First-principles data

Calculations on In2Ni4YLa (P-6m2, #187) with r²SCAN yield a room-temperature resistivity of 23.1 uOhm cm.
With r²SCAN, we obtain for ZnAu2Ba2 (Immm, #71) a room-temperature resistivity of 45.7 uOhm cm.
With GGA-PBEsol, we obtain for CaY4 (I4/m) a room-temperature resistivity of 59.9 uOhm cm.
Calculations on Ga6TiMg (P4/mmm, #123) with r²SCAN yield a room-temperature resistivity of 21.1 uOhm cm.
With r²SCAN, we obtain for AuPd2Zr (I4/mmm, #139) a room-temperature resistivity of 10.1 uOhm cm.
With r²SCAN, we obtain for Ru2CaGeAs (I4mm, #107) (in the SrRu2GeAs lattice) a room-temperature resistivity of 31.9 uOhm cm.
With GGA-PBEsol, we obtain for InPd5 (R32, #155) a room-temperature resistivity of 8.0 uOhm cm.
Calculations on IrRu3 (Pmmm) with GGA-PBEsol yield a room-temperature resistivity of 7.5 uOhm cm.
With GGA-PBEsol, we obtain for Pd6Ag2B (Fm-3m) a room-temperature resistivity of 3.5 uOhm cm.
Calculations on Pd2IrMg6 (P-3m1, #164) with GGA-PBEsol yield a room-temperature resistivity of 10.0 uOhm cm.
With GGA-PBEsol, we obtain for ScAgZnAl (F-43m) a room-temperature resistivity of 12.5 uOhm cm.
With GGA-PBEsol, we obtain for V3HfSi2C2 (P3m1, #156) a room-temperature resistivity of 36.5 uOhm cm.